| compound | space group | system | method | result |
|---|---|---|---|---|
| N2SiZn | #160 | (11-20) face, 9.3 Å thick layer | PBE | surface energy 0.92 J/m2 |
| AlGaN2 | #156 | (11-20) face, 7.9 Å thick layer | PBE+D3(BJ) | ionization energy 5.74 eV |
| beta-MoSi2 | - | (0001) face, 6.6 Å thick layer | PBE | surface energy 2.05 J/m2 |
| Ga3InS2Te2 | #156 | neutral interstitial H atom, 32-atom supercell | LDA | theoretical gap between filled and empty levels 0.000 eV |
| D03 CoFe3 | #225 | - | MACE-MPA-0 (machine-learned potential) | elastic Debye temperature 534.8 K |
| GeSi | #44 | S substitutional on Ge (site 3 of 3), substituted fraction x = 1/15 | PBEsol | lattice constant a 3.923 Å; lattice constant b 3.904 Å; lattice constant c 16.77 Å; mean distance from the doped site to its 4 nearest neighbours 2.487 Å; change in volume per atom -0.140 % |
| O6Pb2SnTi | #87 | (100) face, 11.4 Å thick layer | HSE06 | theoretical band gap 3.13 eV |
| Cd2S5SeTe2Zn6 | #35 | - | PET-OMat-S (machine-learned potential) | bulk modulus 55 GPa |